Q: What does PBE give for a nanosheet of VTeSe?
A: The magnetic moment is 0.32 μB/atom.

Task: estimate the SCAN result for BaMn2As2 (I4/mmm) (remark: not the ground state).
Answer: magnetic moment 0.93 μB/atom

Q: What does r2SCAN give for Cr4Zn3O6F6 (I-43m)?
A: The magnetic moment is 0.63 μB/atom.

Q: What does PBEsol give for CrMnTe2 (R3m)?
A: The magnetic moment is 2.25 μB/atom.